Simulation summary

InP (F-43m), ordered alloy with C on 1 of 8 P sites, neutral In8P7C cell of symmetry F-43m, in shear on (111) along [11-2], other stresses relaxed | r²SCAN | true shear stress (at 38.5% shear strain) 4.42 GPa
HfSi2 (Cmcm, no. 63), C49 structure, axes c < a < b, in shear on (010) along [100], other stresses relaxed | GGA-PBEsol | true shear stress (at 24.5% shear strain) 9.83 GPa
Si3N4 (P31c, no. 159), α-Si3N4-type, shear system (0001)[-12-10], remaining stresses relaxed to zero | GGA-PBEsol (remark: the indices depend on the axes' setting, which may be turned 180° about c from the usual one) | true shear stress (at 21% shear strain) 23.7 GPa | true shear stress (at 24.5% shear strain) 26.9 GPa | true shear stress (at 28% shear strain) 29.6 GPa | true shear stress (at 29.8% shear strain) 30.2 GPa
ZnO (P6_3mc, no. 186), B4 structure, shear plane (0001), shear direction [1-100], other stresses relaxed to a constant 2 GPa hydrostatic tension, stress and strain as increments from the hydrostatic state | GGA-PBEsol | true shear stress (at 1.4% shear strain) 0.53 GPa | true shear stress (at 3.5% shear strain) 1.31 GPa | true shear stress (at 7% shear strain) 2.59 GPa | true shear stress (at 10.5% shear strain) 3.80 GPa | true shear stress (at 14% shear strain) 4.93 GPa | true shear stress (at 17.5% shear strain) 5.94 GPa